When Sn substituting for Ge in SrPdCuGe2 (I-4m2) (1 in 10) is calculated with DFT-r2SCAN, the density of states within about 0.4 eV of the Fermi level is 0.421 states/eV per atom.

When Hf3Zr13W2P18 (P1) (middle pair) is calculated with DFT-HSE06, the density of states within about 0.4 eV of the Fermi level is 0.378 states/eV per atom.

When a neutral Pt vacancy (site 2 of 3) in Pt5Cu6Zn (Immm) (36-atom cell) is calculated with DFT-r2SCAN (remark: doubtful: the average over energy may be far from the value at the Fermi level itself, and can even change the other way), the density of states within about 0.4 eV of the Fermi level is 0.547 states/eV per atom.

We ran GAM on Sr2Cu2BiSb (C2/m) and found that its density of states within about 0.4 eV of the Fermi level is 0.251 states/eV per atom.

When a neutral Ru-site vacancy (V(Ru)) (site 2 of 3) in Ta2Ru5Al3 (P-1) (30 atoms per supercell) is calculated with DFT-PBEsol, the density of states within about 0.4 eV of the Fermi level is 0.444 states/eV per atom.

When a neutral Cu-site vacancy (V(Cu)) in Au5Cu (P-62m) (36 atoms per supercell) is calculated with DFT-r2SCAN, the density of states within about 0.4 eV of the Fermi level is 0.312 states/eV per atom.

When Cl incorporated on the N sublattice (Cl(N)) (next to 2 Hf, 1 Nb and 3 Zr) in HfZr2NbN4 (P2/m) (1 out of 16) is calculated with OFR2, the density of states within about 0.4 eV of the Fermi level is 0.332 states/eV per atom.

When S incorporated on the P sublattice (S(P)) (next to 3 Nb and 3 Ti) in TiNb3C2P2 (P3m1) (1 out of 8) is calculated with DFT-PBEsol, the density of states within about 0.4 eV of the Fermi level is 0.306 states/eV per atom.

When Nb incorporated on the Cr sublattice (Nb(Cr)) in Ta2CrC3 (P-3m1) (1 out of 8) is calculated with DFT-PBEsol, the density of states within about 0.4 eV of the Fermi level is 0.440 states/eV per atom, the spin polarisation near the Fermi level is 19.91 %, the net spin moment of the cell is 11.24 μB and the largest spin moment on one atom is 1.613 μB.

We ran WC on Ba4SrGaAl5 (P-6m2) and found that its density of states within about 0.4 eV of the Fermi level is 0.676 states/eV per atom.

When a neutral Zn-site vacancy (V(Zn)) in Mg5Ag4Zn (P4/mmm) (40 atoms per supercell) is calculated with BEEF-vdW, the density of states within about 0.4 eV of the Fermi level is 0.290 states/eV per atom.

When a neutral Pd-site vacancy (V(Pd)) (next to 2 Ni, 2 Pd and 6 Si) in IrPd3Ni4Si8 (Cm) (32 atoms per supercell) is calculated with DFT (LDA), the density of states within about 0.4 eV of the Fermi level is 0.305 states/eV per atom.

We ran DFT-PBEsol on EuBi2O4Cl (P4/mmm) and found that its density of states within about 0.4 eV of the Fermi level is 0.652 states/eV per atom, its spin polarisation near the Fermi level is 99.92 % and its largest spin moment on one atom is 6.062 μB.

When TiWPt2Al4 (Pmm2) is calculated with OFR2, the density of states within about 0.4 eV of the Fermi level is 0.538 states/eV per atom.

We ran DFT-r2SCAN on Zr incorporated on the Sc sublattice (Zr(Sc)) (site 2 of 2) in LaYSc6 (P-6m2) (Zr doping level: 5.56%) and found that its density of states within about 0.4 eV of the Fermi level is 1.568 states/eV per atom.

We ran DFT-PBEsol on ScPd5In4 (P4/mmm) and found that its density of states within about 0.4 eV of the Fermi level is 0.398 states/eV per atom.

When VIrO5 (C2/c) is calculated with v2-sregTM, the density of states within about 0.4 eV of the Fermi level is 0.451 states/eV per atom.

We ran DFT-HSE06 on VCo3Si5 (I-4m2) and found that its density of states within about 0.4 eV of the Fermi level is 0.260 states/eV per atom.

We ran DFT (LDA) on Co3Ni (P-6m2) and found that its density of states within about 0.4 eV of the Fermi level is 1.180 states/eV per atom, its spin polarisation near the Fermi level is -41.35 % and its largest spin moment on one atom is 1.511 μB.

When Cd substituting for Cu in RhNiCuZn (F-43m) (1 in 8) is calculated with DFT-r2SCAN, the density of states within about 0.4 eV of the Fermi level is 1.108 states/eV per atom.

We ran DFT-HSE06 on Al substituting for Ge (next to 5 Ge, 2 Mo and 3 Ti) in TiMo2Ge6 (C222) (1 in 24) and found that its density of states within about 0.4 eV of the Fermi level is 0.261 states/eV per atom.

We ran DFT-r2SCAN on Cu incorporated on the Pt sublattice (Cu(Pt)) (next to 1 Mg and 11 Pt) in MgPt8 (I4/mmm) (1 out of 24) and found that its density of states within about 0.4 eV of the Fermi level is 0.930 states/eV per atom.

We ran OFR2 on Hf24Ga6SiC17 (P31m) and found that its density of states within about 0.4 eV of the Fermi level is 0.209 states/eV per atom.

When Sc3PtGa2Al3 (P-62m) is calculated with DFT-HSE06, the density of states within about 0.4 eV of the Fermi level is 0.192 states/eV per atom.

We ran DFT-HSE06 on a neutral Sc-on-Pd antisite defect (Sc(Pd)) (site 3 of 5) in ScPd14Ag (P4/mmm) (32 atoms per supercell) and found that its density of states within about 0.4 eV of the Fermi level is 0.651 states/eV per atom.

When a neutral Mo-site vacancy (V(Mo)) in ZrMoSeTe3 (P3m1) (24 atoms per supercell) is calculated with rVV10, the density of states within about 0.4 eV of the Fermi level is 0.694 states/eV per atom.

When Zr incorporated on the U sublattice (Zr(U)) in UFeC2 (P4/nmm) (1 out of 8) is calculated with v2-sregTM, the density of states within about 0.4 eV of the Fermi level is 0.969 states/eV per atom.

When a neutral N-site vacancy (V(N)) in Z phase (NbCrN) (24 atoms per supercell) is calculated with HSE12s, the density of states within about 0.4 eV of the Fermi level is 0.329 states/eV per atom.

When Sn incorporated on the Ti sublattice (Sn(Ti)) (site 1 of 3) in Ti3NbAl2N2 (P3m1) (1 out of 12) is calculated with DFT-HSE06, the density of states within about 0.4 eV of the Fermi level is 0.325 states/eV per atom.

We ran mBEEF on a neutral Mo-site vacancy (V(Mo)) in Mo2GaB (P6_3/mmc) (32 atoms per supercell) and found that its density of states within about 0.4 eV of the Fermi level is 0.420 states/eV per atom.

We ran DFT-HSE06 on Ti8C5O3 (R-3m) and found that its density of states within about 0.4 eV of the Fermi level is 0.283 states/eV per atom.

When a neutral B interstitial defect (B(i)) in SrMg4Ga2 (Cmmm) (42 atoms per supercell) is calculated with DFT-HSE06, the density of states within about 0.4 eV of the Fermi level is 0.331 states/eV per atom.